Simulation summary

PBE gives a sheet of MgZnCl4 an electron affinity of 2.9 eV.